HISS+SOC gives the (001) surface of CoGeTe (Pbca) (16.5 Å film) (remark: doubtful: it includes the strain energy of another functional's geometry) a surface energy of 0.8 J/m2.

optB86b-vdW gives Sb substituting for Cd in Mg2CdZnTe4 (I-42m) (1 in 4) (remark: doubtful) a net spin moment of the cell of 0.241 μB and a largest spin moment on one atom of 0.058 μB.